DFT results

Within r2SCAN, an In atom (bonded to 4 O; 3.59 Å from the defect) at interstitial H (charge -1; as H on metal; nearest metals In at 1.8 Å, In at 2.3 Å, Ga at 3.2 Å, Zn at 3.5 Å and Ga at 3.5 Å) in amorphous InGaZnO4 of low density (5.53 g/cm³) (remark: not checked against measurements; a learned potential made the glass; usually not the lowest form at this charge; without the cell's charged background, about 0.2 eV higher per unit of positive charge; with the core hole its sign may differ) is found to have an In 1s binding energy shift in the initial-state approximation, relative to the In mean in the pristine film of -0.30 eV and a ΔEB(In 1s, initial state) with respect to the same site in the defect-free cell of -0.04 eV.